When the IrNi/a-HfO2 interface is calculated with r2SCAN (remark: a learned potential made the glass), the separated-electrode WF is 4.63 eV and the unrelaxed W_sep is 2.07 J/m^2.
When TlSrInO4 (space group P21/m) is calculated with r2SCAN, the crystal density is 8.04 g/cm3, the formation energy ΔEcp relative to the most competing phases is 6 meV/atom and the energy of cohesion is 4.38 eV/atom.
We ran r2SCAN+rVV10 on P6/mmm LaCu2(10-11) on Pmc21 AlGaN2(010) [wurtzite (10-10)] and found that its shortest interatomic distance across the interface is 2.31 Å and its interface dipole potential step ΔV is -1.79 eV.
When Fm-3m Ca(100) deposited on Immm V3B4(001) is calculated with r2SCAN+rVV10, the work of separation is 1.53 J/m^2, the shortest interatomic distance across the interface is 2.75 Å and the contact potential difference is -1.23 eV.